{"compound": "Ta3V8Au", "space_group": "P3m1", "system": "neutral vanadium vacancy defect (Va_V) (site 3 of 4), 36-atom simulation cell", "method": "DFT (r2SCAN)", "average outward movement of the atoms coordinating the defect site [Å]": -0.142, "largest displacement of a host atom [Å]": 0.281}
{"compound": "CdMn2Br6", "system": "neutral Br vacancy defect (VBr) in a sheet, 36-atom simulation cell", "method": "hybrid DFT (HSE06)", "ionisation energy [eV]": 3.50}
{"compound": "Ti3C2Si", "space_group": "P63/mmc", "system": "Sb substituting for Si, 1 in 8", "method": "DFT (PBEsol)", "substitution energy E_sub [eV]": 0.42}
{"compound": "Y8SnSb3Te4", "space_group": "R-3m", "method": "hybrid DFT (HSE06)", "bulk modulus B0 [GPa]": 62}
{"compound": "V2TaNb2C5(100) surface", "space_group": "C2/m", "system": "t_film = 13.3 Å", "method": "DFT (r2SCAN)", "surface energy [J/m2]": 3.11}
{"compound": "CdHg2Zn2S5", "space_group": "Cm", "method": "PET-OMat-S (machine-learned potential)", "formation enthalpy [eV/atom]": -0.49}
{"compound": "alpha-strontium metasilicate", "system": "Cu atom occupying a Si lattice site (CuSi) (site 2 of 2), on 1 of 6 sublattice sites", "method": "HSEsol", "computed widest band gap in the vicinity of the Fermi level [eV]": 3.132, "computed E_gap (HOMO-LUMO) [eV]": 1.931, "net spin magnetization integrated over the cell [μB]": 3, "maximum site-projected spin moment [μB]": 1.017}
{"compound": "Co23B6", "space_group": "Fm-3m", "system": "Ge substituting for Co (next to 3 B), 1 in 23", "method": "DFT (PBEsol)", "DOS near EF (about ±0.4 eV) [states/eV per atom]": 1.082, "spin polarisation near the Fermi level [%]": -49.00, "net spin magnetization integrated over the cell [μB]": 24.91, "maximum site-projected spin moment [μB]": 1.990}
{"compound": "Sr8Te3Se3", "space_group": "C2/m", "method": "PET-OMAD-S (machine-learned potential)", "formation enthalpy [eV/atom]": -1.57}
{"compound": "Ba2CdAsBi", "space_group": "Cmc21", "method": "PET-OMAD-S (machine-learned potential)", "formation enthalpy [eV/atom]": -0.86}
{"compound": "Au3Cd5", "space_group": "C2/c", "system": "Sn atom occupying a Cd lattice site (SnCd) (6-fold site), on 1 of 20 sublattice sites", "method": "hybrid DFT (HSE06)", "remark": "doubtful", "DOS near EF (about ±0.4 eV) [states/eV per atom]": 0.216}
{"compound": "IrCo2Ga(110) surface", "space_group": "F-43m", "system": "t_film = 4.1 Å", "method": "hybrid DFT (HSE06)", "net magnetization [μB per atom]": 1.18}